Computed values

Ta_6 supported on non-terminated Si(100) with a p(2×2) buckled-dimer structure, minimum-energy configuration found, non-reacted with the surface
functional: HSE06+D3(BJ)//r²SCAN+rVV10
remark: the same calculation in r2SCAN+rVV10 missed its lab check; may include a change of the surface itself; an atom lies within the surface; a larger cell may hold a lower, longer shape; rests on an intact structure that is metastable against reacting with the surface; the program warned about an electronic state; the flat form isn't level
energy gain per atom on clustering of isolated adatoms (positive if clustering is favorable): 0.67 eV